Computed values

compound & system & theory & remark & result \\
\hline
*CCCH$_{2}$CH$_{2}$C(O)O → *CCCH$_{2}$CHC(O)O + *H over Ir(100) & - & harmonic transition-state theory on r2SCAN+rVV10//rev-vdW-DF2 & the same calculation in rev-vdW-DF2 missed its lab check on barriers & log10 of the forward rate constant in s⁻¹ at 200 °C 4.9; log10 of the forward rate constant in s⁻¹ at 300 °C 6.2; log10 of the forward rate constant in s⁻¹ at 400 °C 7.1; log10(k$_{rev}$/s⁻¹) at 300 °C, per site at unit coverages 4.3 \\
the reaction MoO2Br2* → MoOBr2* + O* on Mo(321) precovered with 7.2 CH3 per nm² & 1.11 nm² cell & harmonic transition-state theory on RPBE//rev-vdW-DF2 & the layer rearranges into a higher form than its reference, and a lower one may exist; the barrier may be too high, as the path starts above the reactants' lowest state; the search may have missed a lower arrangement of the layer; may be too fast, as any rise to the separated fragments isn't counted & log10 of the forward rate constant in s⁻¹ at 200 °C 1.0; log10 of the forward rate constant in s⁻¹ at 300 °C 3.1; log10 of the forward rate constant in s⁻¹ at 400 °C 4.5 \\
the reaction Al(CH3)3* → Al(CH3)2* + CH3* on Ru(10-15) precovered with 2.4 Me-amd per nm² & 1.69 nm² cell, Me-amd: N,N'-dimethylacetamidinate & harmonic transition-state theory on optB88-vdW//rev-vdW-DF2 & the same calculation in rev-vdW-DF2 missed its lab check on clean surfaces' barriers; an adsorbed state may be short-lived; it may split as it lands; the barrier may be far too high, as the path may not begin at the reactant's lowest pose; may be too fast, as any rise to the separated fragments isn't counted & log10 of the forward rate constant in s⁻¹ at 200 °C 6.1; log10 of the forward rate constant in s⁻¹ at 300 °C 7.3; log10 of the forward rate constant in s⁻¹ at 400 °C 8.1 \\
bond cleavage in NH$_{3}$* yielding NH$_{2}$* and H* on the (211) facet of Rh after preadsorption of 1.7 C5H4Et per nm² & slab area 1.78 × 10⁻¹⁴ cm² per cell & harmonic transition-state theory on rev-vdW-DF2 & this method missed its lab check on clean surfaces' barriers & log10 of the forward rate constant in s⁻¹ at 200 °C 4.0; log10 of the forward rate constant in s⁻¹ at 300 °C 5.4; log10 of the forward rate constant in s⁻¹ at 400 °C 6.4; log10(k$_{rev}$/s⁻¹) at 300 °C, per site at unit coverages 1.6 \\